Simulation summary

Crystal; Space group; Case; Method; Remark; Result
orthorhombic Al2Si; Cmcm; -; r²SCAN; -; volume 17.6 A^3/atom
HgTe; P-3m1; (11-22) surface; r2SCAN+rVV10; perhaps lowered by a distortion; E_surf 0.20 J m-2
Mn5As4; Cmc21; -; r²SCAN; -; magnetization M 0.41 μ_B/atom
GeMoSe5; P-1; -; r2SCAN+rVV10; -; volume 26.4 A^3/atom
monoclinic Zn2In2Se5; C2; -; r2SCAN+rVV10; -; "mass density 5.38 g cm⁻³; energy above the lowest-energy combination of other phases 4 meV per atom; E_coh 3.22 eV atom⁻¹"
tetragonal ordered Ba1.5Sr0.5CuSe2; I-42m; -; r²SCAN; -; "maximum local magnetic moment 0.05 Bohr magnetons; magnetisation μ0M 0.01 T; abs((N_↑ − N_↓)/(N_↑ + N_↓)) at EF 74 %"
orthorhombic SrGePN3; Cmc21; -; r²SCAN; -; volume 15.1 A^3/atom
orthorhombic Cu3WO5; Pmmm; -; r2SCAN+U; -; heat of formation -1.17 eV atom⁻¹
trigonal MnCr2O8; P-3; -; derived from the RPA on the spins' coupling (on r2SCAN+U's orbitals); too small to rank the orders; energy gain of the best antiparallel spin arrangement over parallel alignment in the random phase approximation 0.0 meV per magnetic atom
orthorhombic RuTeS; Pbca; -; r2SCAN+rVV10; -; magnetization M 0.00 μ_B/atom
Pt3P4; P1; -; r2SCAN+rVV10; -; "mass density 10.67 g cm⁻³; energy above the lowest-energy combination of other phases 75 meV per atom; E_coh 5.28 eV atom⁻¹; DOS(EF) 0.22 per eV per atom"
CuFeRh2O5; P-6m2; -; r2SCAN+U+rVV10; -; "stabilisation energy of the lowest-energy order found (collinear or non-collinear) with respect to the candidate's own magnetic order 19.6 meV per magnetic atom; energy gain of noncollinear order at fixed geometry 24.3 meV per magnetic atom; angle between the nearest non-collinear spins 120 °; noncollinear (NCL) energy gain ΔE vs. the lowest collinear (CL) state 19.6 meV per magnetic atom; noncoplanar stabilization energy relative to the most stable coplanar or collinear spin configuration 0.0 meV per magnetic atom; magnetization allowing for noncollinear spins 0.00 T"
K12Ga5Ge7H41; Pm; (103) surface; r²SCAN; -; E_surf 0.18 J m-2
rhombohedral MgCoMnAlO6; R-3; -; r²SCAN; -; heat of formation -2.34 eV atom⁻¹
trigonal ordered BaSn0.5Ge0.5O3; P-3m1; -; r²SCAN; -; "mass density 6.04 g cm⁻³; energy above the lowest-energy combination of other phases 165 meV per atom; E_coh 5.14 eV atom⁻¹"
orthorhombic TcO3; Pnma; -; HSE; -; "maximum local magnetic moment 0.33 Bohr magnetons; magnetisation μ0M 0.00 T"
orthorhombic Mn2NiPtSi2; Pmc21; -; r²SCAN; -; "maximum local magnetic moment 3.50 Bohr magnetons; magnetisation μ0M 0.94 T; abs((N_↑ − N_↓)/(N_↑ + N_↓)) at EF 45 %; ferromagnetic stabilization energy relative to the lowest competing magnetic order 37 meV per magnetic atom"
tetragonal EuTa2S6; I4/mmm; -; r²SCAN; the magnetic order is undecided; magnetization M 0.74 μ_B/atom
triclinic CuNi2CrO6; P-1; -; r2SCAN+U; the magnetic order is undecided; magnetization M 0.15 μ_B/atom
tetragonal Bi2Ni2O5; I4/mmm; -; r2SCAN+U+rVV10; -; heat of formation -0.99 eV atom⁻¹
hexagonal MoTe; P63/m; no spin; r2SCAN+rVV10; -; heat of formation -0.24 eV atom⁻¹
orthorhombic MnTaNb2S6; Cmcm; -; r2SCAN+rVV10; -; "maximum local magnetic moment 4.03 Bohr magnetons; magnetisation μ0M 0.00 T; abs((N_↑ − N_↓)/(N_↑ + N_↓)) at EF 0.00 %; ferromagnetic stabilization energy relative to the lowest competing magnetic order -30 meV per magnetic atom"
rhombohedral FeScW2O6F6; R3; -; r2SCAN+U+rVV10; -; heat of formation -2.78 eV atom⁻¹
rhombohedral NiHfO3; R-3; -; r2SCAN+U; -; volume 11.3 A^3/atom